DFT results

| formula | space group | system | functional | remark | result |
|---|---|---|---|---|---|
| zinc-blende CdTe | F-43m | Y on Cd's site, charge +1 | r²SCAN | such values missed their lab check, which had only other elements | initial-state EB(defective) − EB(pristine) for Te 3d, averaged over 3 atoms 2.9 Å from the defect center 0.23 eV; defect-induced change in the 3d binding energy of one tellurium atom 3.0 Å from the center of the defect (initial-state model, relative to the perfect crystal) 0.23 eV; initial-state EB(defective) − EB(pristine) for Cd 3d, averaged over 11 atoms 4.7 Å from the defect center 0.30 eV |
| SiC | F-43m | in tension along [210], other stresses relaxed | r²SCAN | - | volume strain εV in tension at ε = 1% 0.6 %; volume strain εV in tension at ε = 2.5% 1.6 %; volume strain εV in tension at ε = 5% 3.2 %; volume strain εV in tension at ε = 7.5% 4.9 %; volume strain εV in tension at ε = 10% 6.6 %; volume strain εV in tension at ε = 12.5% 8.3 % |